With r²SCAN, we obtain for W₃SiN₆ (space group P3̄1m, trigonal) a formation energy of -0.69 eV/atom.

Calculations on YPtGe (space group I4₁md, tetragonal) with the RPA on a reaction (on r²SCAN's orbitals, with some energies from r²SCAN) (remark: from its rivals) yield an energy given off on taking up N2 by the RPA of 2.58 eV per molecule.

Calculations on MoMn2C2 (space group Cmcm) with r²SCAN yield a volume of 10.4 Å³/atom.

Calculations on Ag₃PtSbTe₄ (space group P3̄m1, trigonal) with r²SCAN+rVV10 yield a formation energy of -0.11 eV/atom.

With r²SCAN, we obtain for CoInSn₂ (space group Cm, monoclinic) a largest atomic moment of 0.90 μB, a magnetisation of 0.00 T, a size of the spin polarisation at Fermi level of 0.00 % and a lead of parallel spins over the best other order of -25 meV per magnetic atom.

Calculations on Ir₃V₂O₁₀ (space group P4₂/mnm, tetragonal) with r²SCAN (remark: the magnetic order is undecided) yield a net magnetic moment of 0.00 μB/atom.

Calculations on Nb₂VS₄ (space group Pbcn, orthorhombic) with r²SCAN+rVV10 yield a net magnetic moment of 0.00 μB/atom.

Calculations on LiMgCr₆GaC₃ (space group P3m1, trigonal) with r²SCAN yield a formation energy of 0.04 eV/atom.

With r²SCAN, we obtain for Mn₂GaSi (space group P4/mmm, tetragonal) a density of 6.65 g/cm³, an energy above competing phases of 94 meV/atom, a cohesive energy of 3.70 eV/atom and a states at Fermi level of 0.54 per eV per atom.

Calculations on NbAl₁₂ (space group Im3̄, cubic) with isotropic Eliashberg theory in r²SCAN yield a superconducting temperature by isotropic Eliashberg theory in r2SCAN of 8.2 K.

Calculations on Ba₂Sb (space group P2₁/c, monoclinic) with r²SCAN+rVV10 yield a density of 4.55 g/cm³ and a cohesive energy of 3.49 eV/atom. Measurements on Ba2Sb (La2Sb type, I4/mmm) find a density of 5.23 g/cm³ (X-ray diffraction).

Calculations on Co₂Ni₆Cu₂H₅ (space group Cmmm, orthorhombic) with r²SCAN yield a density of 8.13 g/cm³, an energy above competing phases of 31 meV/atom, a cohesive energy of 3.77 eV/atom and a states at Fermi level of 0.44 per eV per atom.